DFT (PBEsol) predicts that the band of the antisymmetric N-H stretch of NH2 bonded to N and Ru (one mode per cell) at the reacting site after the step O-Ru(EtCp)* + N2H4 → O-Ru(NHNH2)* + EtCpH (earlier: Ru(EtCp)(dmpd) binds at O-H and loses dmpd as Hdmpd; dmpd = 2,4-dimethylpentadienyl) on (101)-oriented alpha-cristobalite SiO₂ with 4.9 Q3 Si-OH surface sites per nm² (lateral cell size 1.6 nm²) (remark: not checked against measurements; the product may have lower forms) has an integrated IR absorption intensity per cell, polarised along the surface normal of 8.3 km/mol.

r²SCAN+rVV10 gives the band of the bend of OH bonded to two Hf (mixed with the antisymmetric Hf-O stretch of O bonded to three Hf; the 4th highest in wavenumber of 4 such; one mode per cell) at the reacting site before the step O-H* + (O)2HfCl2* → (O)3HfCl* + HCl (earlier: HfCl4 binds at O-H and loses Cl as HCl, then the grafted group loses Cl as HCl to another O-H; one surface proton had also moved) on hydroxylated m-HfO₂(001) surface at a bridging OH coverage of 7.6 nm⁻² (lateral cell size 1.1 nm²) (remark: not checked against measurements; less sure, as it couples to atoms that were held) an integrated IR absorption intensity per cell, polarised along the surface normal of 13 km/mol.